DFT results

DFT-HSE06 gives neutral scandium on the titanium site (ScTi) (site 1 of 2) in Ti3Sc in Pmmn (cell size N_atoms = 32) a N(E) within ~0.4 eV of EF of 0.725 states/eV per atom.

r²SCAN+rVV10 gives a fluorine-for-boron substitution (FB) in NiB in Cmcm (on 1 of 12 sublattice sites) a N(E) within ~0.4 eV of EF of 0.346 states/eV per atom.

DFT-PBEsol predicts that the (11-20) surface plane of Sc2TeSe in P63/mmc (7.8 Å thick) has a N(E) within ~0.4 eV of EF of 0.812 states/eV per atom.

DFT-r2SCAN gives W substituting for Ti in TiNi2ZnAl4 in C2/m (1 in 4) a N(E) within ~0.4 eV of EF of 0.327 states/eV per atom.

DFT-PBEsol gives a neutral H interstitial in Ti2WGe2 in P4/mbm (30-atom cell) a N(E) within ~0.4 eV of EF of 0.456 states/eV per atom.

DFT-HSE06 gives Ga2Au8Sb in C2/m (remark: doubtful: the k-mesh, or the interpolation on it, may be too coarse) a N(E) within ~0.4 eV of EF of 0.267 states/eV per atom.

DFT-r2SCAN gives a neutral vacancy on the tin sublattice (VSn) (site 2 of 3) in SnGe in P-1 (cell size N_atoms = 24) a N(E) within ~0.4 eV of EF of 0.115 states/eV per atom.

DFT-r2SCAN predicts that an aluminum-for-silicon substitution (AlSi) (site 2 of 2) in CaSi3 in I4/mmm (on 1 of 48 sublattice sites) has a N(E) within ~0.4 eV of EF of 0.321 states/eV per atom.